DFT results

Q: What does PBEsol give for tetragonal Ti2ZnGe in P4/mmm (remark: without LO-TO splitting)?
A: The highest phonon wavenumber at q = 0 (without LO–TO splitting) is 331 1/cm.

Task: estimate the r2SCAN result for scheelite-type calcium tungstate ((001) biaxial strain, ε∥ = +1.5%, ε⊥ = 0) (remark: without LO-TO splitting).
Answer: highest phonon wavenumber at q = 0 (without LO–TO splitting) 918 1/cm
In experiments on unstrained CaWO4 (scheelite, I41/a), the highest zone-centre phonon is 912 cm⁻¹ (single crystal, Raman, Ag mode).

Q: What does r2SCAN give for hexagonal Ca3NSb in P63/mmc (remark: without LO-TO splitting)?
A: The highest phonon wavenumber at q = 0 (without LO–TO splitting) is 613 1/cm.

Q: What does PBEsol give for trigonal Hf3TiC2Si2 in P3m1 (remark: without LO-TO splitting)?
A: The highest phonon wavenumber at q = 0 (without LO–TO splitting) is 611 1/cm.